{"formula": "Al2InYO6", "sg": "Cm, monoclinic", "xc": "r2SCAN+D3(BJ)", "m_e* [m_0]": 0.35}
{"formula": "IrIn3O6", "sg": "R-3, rhombohedral", "xc": "r2SCAN", "remark": "doubtful: the gap is so narrow that the bands may be inverted", "m_e* [m_0]": 0.37}
{"formula": "TcMnF6", "sg": "Fm-3m, cubic", "case": "ferromagnetic", "xc": "PBEsol", "m_e* [m_0]": 3.54}
{"formula": "Ga2MoNaF6", "sg": "Fm-3m, cubic", "xc": "mBJ", "m_e* [m_0]": 0.64}
{"formula": "Ge2S3", "sg": "Pnma", "xc": "r2SCAN+rVV10", "remark": "doubtful", "m_e* [m_0]": 0.70}
{"formula": "InGa2P3", "sg": "P3m1, trigonal", "xc": "PBEsol", "m_e* [m_0]": 0.19}
{"formula": "Cu2BiLaO4", "sg": "P-3m1, trigonal", "case": "at the lattice parameters of LaYCu2O4", "xc": "GAM", "m_e* [m_0]": 0.86}
{"formula": "Al3B4N7", "sg": "R3m, rhombohedral", "case": "ε_[11-20] = -1%, uniaxial", "xc": "PBEsol", "m_e* [m_0]": 0.42}
{"formula": "CF2OS", "sg": "P21/c, monoclinic", "case": "(010) plane strained biaxially by -1.5%", "xc": "r2SCAN+D3(BJ)", "m_e* [m_0]": 3.26}
{"formula": "SnKAs", "sg": "P63mc, hexagonal", "case": "at the lattice parameters of KSnSb", "xc": "PBEsol", "remark": "doubtful: the gap is so narrow that the bands may be inverted", "m_e* [m_0]": 0.17}
{"formula": "NiRuTi2Sb2", "sg": "I-42d, tetragonal", "xc": "PBEsol", "m_e* [m_0]": 0.97}
{"formula": "VS2H", "sg": "R3m, rhombohedral", "xc": "LDA", "m_e* [m_0]": 0.89}
{"formula": "In2SeS", "sg": "Cm", "xc": "rev-vdW-DF2", "m_e* [m_0]": 0.25}
{"formula": "C4H12Si", "sg": "Pnma, orthorhombic", "case": "at 6 GPa", "xc": "r2SCAN+D3(BJ)", "m_e* [m_0]": 0.61}
{"formula": "CaSrS2O8", "sg": "R-3, rhombohedral", "case": "ε_[0001] = -1.6%, uniaxial", "xc": "r2SCAN", "m_e* [m_0]": 0.49}
{"formula": "AgScSeTe", "sg": "R3m", "xc": "LDA", "remark": "doubtful: the gap is so narrow that the bands may be inverted", "m_e* [m_0]": 1.23}
{"formula": "SrO2", "sg": "C2/c, monoclinic", "case": "[010], [001] shear strain component = +1.5%", "xc": "M06-SX", "remark": "doubtful: the differences between the cells may be largely numerical noise or rounding", "m_e* [m_0]": 0.89}
{"formula": "MnY2S4", "sg": "Fd-3m, cubic", "case": "ε_[001] = +1%, uniaxial", "xc": "PBEsol", "m_e* [m_0]": 0.23}
{"formula": "ZrPb2O2Se2", "sg": "I4/mmm, tetragonal", "case": "ε_[110] = +3%, uniaxial", "xc": "SOGGA", "m_e* [m_0]": 0.24}
{"formula": "TiAg3F7", "sg": "R3m, rhombohedral", "xc": "r2SCAN", "m_e* [m_0]": 0.68}
{"formula": "Mo2Na8N4SO3", "sg": "P1, triclinic", "case": "at 2.5 GPa", "xc": "r2SCAN", "m_e* [m_0]": 1.18}
{"formula": "NaF5", "sg": "I41/amd", "xc": "optB88-vdW", "m_e* [m_0]": 0.42}
{"formula": "CdPb4Te5", "sg": "I4/mmm, tetragonal", "case": "(001) plane strained biaxially by -1%", "xc": "PBEsol", "remark": "doubtful: the gap is so narrow that the bands may be inverted", "m_e* [m_0]": 0.15}
{"formula": "Na3TeF", "sg": "Pm-3m", "xc": "revTPSS", "m_e* [m_0]": 0.24}
{"formula": "Ga2AlAg3S6", "sg": "P31c, trigonal", "case": "ε_[11-20] = +0.8%, uniaxial", "xc": "PBEsol", "remark": "doubtful", "m_e* [m_0]": 0.34}
{"formula": "SnCl3Br", "sg": "Pmn21, orthorhombic", "case": "at 1 GPa", "xc": "rev-vdW-DF2", "m_e* [m_0]": 0.64}
{"formula": "AgScSe2", "sg": "P-3m1, trigonal", "case": "(10-10) plane strained biaxially by +2.25%", "xc": "mBJ", "m_e* [m_0]": 0.62}
{"formula": "cubic Hf3N4", "sg": "I-43d", "case": "-1.2% uniaxial strain along [111]", "xc": "PBEsol", "m_e* [m_0]": 0.35}
{"formula": "ZnCu2Ca2O2S2", "sg": "I4/mmm, tetragonal", "xc": "PBEsol", "m_e* [m_0]": 0.23}
{"formula": "Tl2NaKCl8", "sg": "I-4, tetragonal", "xc": "PBEsol+D3(BJ)", "m_e* [m_0]": 0.54}
{"formula": "CI4", "sg": "I-42m, tetragonal", "xc": "TASK", "m_e* [m_0]": 1.12}
{"formula": "C18H14O2Se2", "sg": "P-1, triclinic", "case": "(010) plane strained biaxially by +0.75%", "xc": "r2SCAN+D3(BJ)", "remark": "doubtful", "m_e* [m_0]": 1.22}